4H-carborundum, Ge_C center, 4H polytype, hexagonal (h) C site, neutral, 1e20 defects/cm³, averaged over directions by PBEsol (partly with r2SCAN force constants) + T-matrix and Boltzmann transport (remark: the same calculation in r2SCAN missed its lab check) => drop in κ_lat at T = 300 K 60 %, added lattice thermal resistivity Δ(1/κL) at 300 K 3.5 m K/kW
zinc-blende BP (F-43m), As on B's site, charge +1, 1 unpaired electron, no free-carrier scattering, 1e20 defects/cm³ by HSE06 (partly with r2SCAN force constants) + T-matrix and Boltzmann transport (remark: the same calculation in r2SCAN missed its lab check on dopants that give free carriers; leaves out scattering by the defect's spin or reorientation; from a small supercell, whose images affect the defect strongly) => drop in κ_lat at T = 300 K 70 %, added lattice thermal resistivity Δ(1/κL) at 300 K 4.4 m K/kW
α-aluminum(III) oxide (R-3c), Y_Al center, neutral, 1e20 defects/cm³, averaged over directions by r2SCAN + T-matrix and Boltzmann transport (remark: this method missed its lab check) => drop in κ_lat at T = 300 K 29 %, added lattice thermal resistivity Δ(1/κL) at 300 K 10 m K/kW
beta-gallium sesquioxide (C2/m), O vacancy, threefold (two octahedral Ga neighbors) O site, charge +2, no free-carrier scattering, 1e20 defects/cm³, averaged over directions by HSE06 (partly with r2SCAN force constants) + T-matrix and Boltzmann transport (remark: the same calculation in r2SCAN missed its lab check on dopants that give free carriers; the defect's scattering is probably a little low; probably a little high, from the phonon mesh; a lower structure may have been missed; this charge state may not be the stable one) => drop in κ_lat at T = 300 K 29 %, added lattice thermal resistivity Δ(1/κL) at 300 K 25 m K/kW
diamond cubic elemental silicon (Fd-3m), Fe_i center, neutral, 2 unpaired electrons, 1e20 defects/cm³ by HSE06 (partly with r2SCAN force constants) + T-matrix and Boltzmann transport (remark: the same calculation in r2SCAN missed its lab check; leaves out scattering by the defect's spin or reorientation; from a small supercell, whose images affect the defect strongly) => drop in κ_lat at T = 300 K 44 %, added lattice thermal resistivity Δ(1/κL) at 300 K 4.6 m K/kW
magnesium monoxide (MgO) (Fm-3m), Na_Mg center, charge -1, no free-carrier scattering, 1e20 defects/cm³ by r2SCAN + T-matrix and Boltzmann transport (remark: this method missed its lab check on dopants that give free carriers; the defect's scattering is probably a little low) => drop in κ_lat at T = 300 K 6.8 %, added lattice thermal resistivity Δ(1/κL) at 300 K 1.4 m K/kW
cubic boron monoarsenide (F-43m), Ni_B center, charge -1, 2 unpaired electrons, no free-carrier scattering, 1e20 defects/cm³ by HSE06 (partly with r2SCAN force constants) + T-matrix and Boltzmann transport (remark: the same calculation in r2SCAN missed its lab check on dopants that give free carriers; leaves out scattering by the defect's spin or reorientation; from a small supercell, whose images affect the defect strongly; rough, as an atom is too loosely held to be harmonic) => drop in κ_lat at T = 300 K 95 %, added lattice thermal resistivity Δ(1/κL) at 300 K 12 m K/kW
wurtzite AlN (P63mc), Sb on Al's site, charge +2, no free-carrier scattering, 1e20 defects/cm³, averaged over directions by HSE06 (partly with r2SCAN force constants) + T-matrix and Boltzmann transport (remark: the same calculation in r2SCAN missed its lab check on dopants that give free carriers; the defect's scattering is probably a little low) => drop in κ_lat at T = 300 K 63 %, added lattice thermal resistivity Δ(1/κL) at 300 K 4.9 m K/kW
zincblende Ge0.5Si0.5 (F-43m), N_Ge center, ordered model, charge -1, N relaxed off the site, no free-carrier scattering, 1e20 defects/cm³ by r2SCAN + T-matrix and Boltzmann transport (remark: this method missed its lab check on dopants that give free carriers; the real, disordered material conducts heat much less well; its structure depends on the supercell's size) => drop in κ_lat at T = 300 K 77 %, added lattice thermal resistivity Δ(1/κL) at 300 K 26 m K/kW
carbon (C) (Fd-3m), La_C center, charge -1, no free-carrier scattering, 1e20 defects/cm³ by r2SCAN + T-matrix and Boltzmann transport (remark: this method missed its lab check on dopants that give free carriers) => drop in κ_lat at T = 300 K 84 %, added lattice thermal resistivity Δ(1/κL) at 300 K 2.3 m K/kW
cubic gallium monoarsenide, Li_i center, charge +1, no free-carrier scattering, 1e20 defects/cm³ by HSE06 (partly with r2SCAN force constants) + T-matrix and Boltzmann transport (remark: the same calculation in r2SCAN missed its lab check on dopants that give free carriers; the defect's scattering is probably a little low) => drop in κ_lat at T = 300 K 16 %, added lattice thermal resistivity Δ(1/κL) at 300 K 4.2 m K/kW
boron nitride (BN) (F-43m), Sb_B center, neutral, 1e20 defects/cm³ by HSE06 (partly with r2SCAN force constants) + T-matrix and Boltzmann transport (remark: the same calculation in r2SCAN missed its lab check; from a small supercell, whose images affect the defect strongly) => drop in κ_lat at T = 300 K 75 %, added lattice thermal resistivity Δ(1/κL) at 300 K 3.3 m K/kW